Simulation summary

polar orthorhombic ZrO2 (space group 29) with cation-site Lu at 6.25% and compensating O vacancies on 1.56% of the O sublattice, (001) film at -2% biaxial strain, one quasi-random Zr30Lu2O63 cell by r2SCAN+rVV10 => mean Bader net atomic charge on lutetium 2.20 e, mean Bader net atomic charge on zirconium 2.68 e, mean Bader net atomic charge on oxygen -1.35 e
tetragonal (P42/nmc) Hf0.5Zr0.5O2 co-doped with 6.25 at.% Lu and 6.25 at.% Ta (cation basis), stress-free, one quasi-random Hf14Zr14Lu2Ta2O64 cell by r2SCAN+rVV10 => mean Bader net atomic charge on lutetium 2.24 e, mean Bader net atomic charge on hafnium 2.74 e, mean Bader net atomic charge on zirconium 2.70 e, mean Bader net atomic charge on tantalum 3.01 e, mean Bader net atomic charge on oxygen -1.35 e